First-principles data

Task: estimate the PBE result for ScCuCr2S4 in P4/mmm (at 2.5 GPa).
Answer: calculated VBM–CBM gap 0.00 eV

Task: estimate the PBEsol result for MnCu3 in Cmmm (+1.5% uniaxial strain along [010]) (remark: not the ground state).
Answer: unit-cell edge length a 5.131 Å, cell length b 7.259 Å, c-axis lattice parameter 2.571 Å, mass per unit volume 8.518 g/cc, mean nearest-neighbour (NN) spacing 2.565 Å and distance from copper to the closest atom in its first coordination shell 2.565 Å